Computed values

cubic WRu3 [Pm-3m] by PBEsol -> density of states N(E) averaged over approximately E_F ± 0.2 eV 0.867 states/eV per atom, average band velocity magnitude at E_F 5.044 10⁵ m/s, Drude ħω_p (rms average over x, y and z) 7.641 eV, direction-averaged ρλ 5.500 10⁻¹⁶ Ω m²
rhombohedral SnCd4Se4Te [R3m] by r2SCAN+rVV10 -> density of states N(E) averaged over approximately E_F ± 0.2 eV 0.126 states/eV per atom
trigonal platinum monoboride (PtB) [P-3m1] by r2SCAN -> density of states N(E) averaged over approximately E_F ± 0.2 eV 0.089 states/eV per atom, polycrystalline shear modulus in the Voigt-Reuss-Hill approximation 74.47 GPa, E_Hill 200.0 GPa, single-crystal elastic constant C11 289.4 GPa, single-crystal elastic constant C12 172.3 GPa, single-crystal elastic constant C13 141.7 GPa
AuGeAs [P3m1] by r2SCAN -> density of states N(E) averaged over approximately E_F ± 0.2 eV 0.419 states/eV per atom, average band velocity magnitude at E_F 10.47 10⁵ m/s